DFT-PBEsol run on nickel monosilicide (space group P63/mmc) finished: electronic density of states at the Fermi level N(EF) = 0.480 states/eV per atom, average Fermi velocity = 6.944 10⁵ m/s, ΔE relative to Pnma = 547.4 meV per atom